chlorine at the Σ5 (210)[001] symmetric tilt grain boundary in fcc copper (1 solute atom per 0.86 nm²) was studied in r²SCAN (remark: this method missed its lab check), where its segregation energy from a substitutional site in bulk Cu (negative if bound) (most stable site) equals -1.20 eV.